Computed values

formula & space group & method & remark & energy of mixing from Li4PtO4 and Na4PtO4 in the I4/m structure [meV/atom] \\
\hline
Li2Na2O4Pt & Cm & hybrid DFT (HSE06) & doubtful: the cell and its end members may not have kept one structure & 44.18 \\
NaLi3PtO4 & Cm & DFT-PBEsol & - & 32.90 \\